Computed values

NaPuBe₂H₈ [P3̄] by DFT-r2SCAN => shortest Be–H distance 1.41 angstrom, shortest Na–H distance 2.20 angstrom, shortest Pu–H distance 2.27 angstrom